Calculations on the reaction WF6 → WF5* + F* at a full inhibitor layer of (dimethylamino)trimethylsilane (bound by SiMe3(NMe2) + H* → SiC3H9* + C2H7N; 2.8 per nm²) on a-SiO₂ (4.1 OH/nm²) (at a gas pressure of 10 Pa, in a 1.45 nm² simulation cell) with transition-state theory on optB88-vdW//r2SCAN+rVV10 (remark: not checked against measurements; from a constrained structure, not a true saddle; includes a rearrangement of the surface; one patch of a glass that a learned potential made; the slab has a lower form; with estimated vibrations) yield a log10[k(400 °C)/s⁻¹] for the adsorbed precursor state reacting of 3.4. Calculations on the reaction O-[C3H7Cl2Si]* + HfCp(NMe2)3 → O-Hf(C5H5)(NMe2)2* + [C3H7Cl2Si]NMe2* (HfCp(NMe2)3 = (cyclopentadienyl)tris(dimethylamido)hafnium) at a full inhibitor layer of trichloro(propyl)silane (bound by Si(nPr)Cl3 + H* → SiC3H7Cl2* + HCl; 2.5 per nm²), less one molecule per cell, on a-HfO₂ (6.7 OH/nm²) (at a gas pressure of 10 Pa, in a 1.19 nm² simulation cell) with transition-state theory on optB88-vdW//r2SCAN+rVV10 (remark: not checked against measurements; one patch of a glass that a learned potential made; with estimated vibrations) yield a log10[k(250 °C)/s⁻¹] for the adsorbed precursor state reacting of -13.4. With transition-state theory on rev-vdW-DF2//r2SCAN+rVV10, we obtain for the reaction [C6H6N]* + Ru(C6H6)(chd) → [C6H6N]Ru(C6H6)* + chd (Ru(C6H6)(chd) = (benzene)(1,3-cyclohexadiene)ruthenium) at a full inhibitor layer of aniline (bound by aniline → C6H6N* + ½ H2; 1.9 per nm²) on clean ruthenium (0001) surface (at a gas pressure of 10 Pa, in a 1.57 nm² simulation cell) (remark: not checked against measurements; from a constrained structure, not a true saddle; the true top may be higher; with estimated vibrations) a log10[k(250 °C)/s⁻¹] for the adsorbed precursor state reacting of -0.2. With transition-state theory on optB88-vdW//r2SCAN+rVV10, we obtain for the reaction O-[C4H12NSi]* + Ru(EtCp)2 → O-Ru(EtCp)* + [C4H12NSi]EtCp (Ru(EtCp)2 = bis(ethylcyclopentadienyl)ruthenium) at a full inhibitor layer of bis(dimethylamino)dimethylsilane (bound by SiMe2(NMe2)2 + H* → SiC4H12N* + C2H7N; 2.0 per nm²) on β-Si3N4(0001) with 6.0 OH and 6.0 NH per nm² (1.50 nm² cell, gas at 10 Pa) (remark: not checked against measurements; from a constrained structure, not a true saddle; the slab has a lower form; with estimated vibrations) a log10[k(250 °C)/s⁻¹] for the adsorbed precursor state reacting of -65.5. Calculations on the reaction [C4H10O3Si]H* + MoCl5 → [C4H10O3Si]MoCl4* + HCl at a full inhibitor layer of butyltrihydroxysilane (bound by Si(nBu)(OH)3 + OH* → SiC4H11O3* + H2O; 3.6 per nm²), less one molecule per cell, on amorphous Al2O3 with 7.2 OH per nm² (1.11 nm² cell, gas at 10 Pa) with transition-state theory on optB88-vdW//r2SCAN+rVV10 (remark: not checked against measurements; one patch of a glass that a learned potential made; the reference layer relaxed to a lower form; the slab has a lower form; with estimated vibrations) yield a log10[k(400 °C)/s⁻¹] for the adsorbed precursor state reacting of 6.5. Calculations on the reaction Ru(EtCp)(NC4H4) → Ru(EtCp)* + NC4H4* (Ru(EtCp)(NC4H4) = (ethylcyclopentadienyl)(pyrrolyl)ruthenium) on clean copper (111) surface (at a gas pressure of 10 Pa, in a 0.88 nm² simulation cell) with transition-state theory on rev-vdW-DF2//r2SCAN+rVV10 (remark: this method missed its lab check on sticking probabilities; a lower, reacted state exists; crowded by its periodic images) yield a log10[k(250 °C)/s⁻¹] for the adsorbed precursor state reacting of 0.6.